| Crystal | Space group | Case | Method | Remark | Result |
|---|---|---|---|---|---|
| oxidation of the Ge-Ge bond in the GeH(GeH3)2-GeH3 cluster (a model for germanium) by H2O2 in the presence of HCl in aqueous medium | - | 3 further explicit waters, etchant at 1 mol/L, its parts already together, one-step oxidation | ωB97M-V/C-PCM//B3LYP-D4 | this method missed its lab check; probably too high, as this functional overestimates saddles with a long O-O bond; ωB97M-V's barriers for Ge and SiGe are far above those from measured etch rates | Gibbs energy of activation at 25 °C taken as the largest increase from the reactants or any preceding minimum 157.0 kJ mol⁻¹; decadic logarithm of the Eyring–Polanyi rate per bond in s⁻¹ at 25 °C with the pre-formed etchant complex at 1 mol dm⁻³ -14.7 |
| amorphous In-Ga-Zn-O (In:Ga:Zn = 4:1:1) | - | In atom (bonded to 5 O at 2.03 to 2.36 Å), defect-free, quenched sample 6 | LAK on r2SCAN geometries | such values missed their lab check, which had only other elements; a learned potential made the glass | C_Q (e²qQ/h) of ¹¹⁵In 276 MHz |
| amorphous SiO2 with 4.1 OH per nm² | - | C atom (in C6H18N3Sn; bonded to 3 H and N; one of 6 alike) of the adsorbed product of the step O-H* + Sn(NMe2)4 → O-Sn(NMe2)3* + HNMe2, coverage 0.69 per nm² | PBEsol ΔSCF on r2SCAN+rVV10 geometries | not checked against measurements; one small patch, and a learned potential made the glass; the surface is metastable, as it has a lower form; the product may have lower forms | C 1s core-level shift relative to C bonded to 3 H and N in gas-phase Sn(NMe2)4 0.40 eV |
| CH3C(CH2)N* dissociation to CH3C(CH)N* and H* on NiSi(010) with mixed Ni/Si termination (indexed with b < a < c) | - | - | harmonic transition-state theory on r2SCAN+rVV10//rev-vdW-DF2 | the same calculation in rev-vdW-DF2 missed its lab check on barriers | log10 k_fwd (s⁻¹) at 200 °C 1.0; log10 k_fwd (s⁻¹) at 300 °C 3.2; log10 k_fwd (s⁻¹) at 400 °C 4.7; log10(k_rev/s⁻¹) at 300 °C, per site at unit coverages 2.6 |
| o-HfO2 | Pca21 | titanium–fluorine complex (Ti_Hf–F_O), charge -1, spin 1, on the O site with 3 Hf at a mean 2.10 Å, about C1 symmetry, nucleus: O with 3 Hf at 2.10 to 2.16 Å and 1 Ti at 2.16 Å, 2.16 Å from the atom with the most spin | DD-PBE0 on HSE06 geometries | the electron may be partly the host's own | ¹⁷O A_iso 2.27 MHz; ¹⁷O anisotropic hfi parameter (A∥ − a)/2 0.56 MHz; C_Q(¹⁷O) -1.40 MHz; net spin within the atom's Voronoi cell 0.033 electrons |
| P on Ru's site in amorphous Ru70Ta30 | - | mean over sites | PBEsol on r2SCAN geometries | the same calculation in r2SCAN missed its lab check; a learned potential made the glass; sites were chosen for an easy hop of the host's atom | ΔE_a vs Ru self-diffusion, vacancy hop (barrier difference − binding) -0.25 eV |
| scission of the Zn-O bond of Zn(OH)(H2O)2-OSn(OH)3 by oxalic acid in aqueous medium, with Zn(OH)(H2O)2-OSn(OH)3 a cluster model of an oxide of In, Ga, Zn or Sn such as IGZO or ITO | - | 3 further explicit waters, etchant at 1 mol/L, a path on which the metal first binds the new group | B3LYP-D4/C-PCM | this method missed its lab check; the metal has fewer neighbors than in many solids, so may react far more easily than its film; the metal may hold too few waters; ωB97M-V's barriers on metals are below measured ones; forms with a further bridge, which can be much lower, were left out | Gibbs free energy increase at 25 °C between the two points that define the ωB97M-V barrier 21.0 kJ mol⁻¹ |
| gaseous SnH2Me | - | name: dihydrido(methyl)tin | binary-encounter-Bethe (BEB) theory on G0W0 levels//ωB97X-D3(BJ) | not checked against measurements | electron-impact ionisation rate coefficient for Maxwellian electrons at kT = 2 eV 5e-16 m³/s; electron-impact ionisation rate coefficient for Maxwellian electrons at kT = 3 eV 3.2e-15 m³/s; electron-impact ionisation rate coefficient for Maxwellian electrons at kT = 5 eV 1.7e-14 m³/s; electron-impact ionisation rate coefficient for Maxwellian electrons at kT = 10 eV 7.5e-14 m³/s |
| AlN with dual cation substitution by Li (4.17%) and Hf (8.33%) in the layered-hexagonal (h-BN-type) phase, layers held planar | - | stress-free, one quasi-random Al42Hf4Li2N48 cell | HSE06 on r2SCAN+rVV10 geometries | not checked against measurements | E − E_wz 153.1 meV per formula unit |
| reaction Ni(EtCp)2(g) + 14 HCOOH(g) → Ni(s) + 28 CO(g) + 23 H2(g) | - | - | ωB97M(2) with measured sublimation enthalpies | the same calculation in ωB97M-V missed its lab check | reaction enthalpy at 298 K 21.87 eV |
| Bi (single atom) / free-standing pristine 1L 1T-SnS2 | - | - | RPBE on r2SCAN+rVV10 geometries | the same calculation in r2SCAN+rVV10 missed its lab check; may not be converged; a lower state that displaces an atom of the sheet isn't counted | E_b at the lowest-energy site, relative to the free atom (positive = bound) 0.44 eV |
| gaseous WF5(NHMe) | - | name: pentafluoro(methylamido)tungsten | binary-encounter-Bethe (BEB) theory on G0W0 levels//ωB97X-D3(BJ) | not checked against measurements | maximum total electron-impact ionization cross section 14.9 Å²; peak position of the electron-impact ionization cross section 104 eV |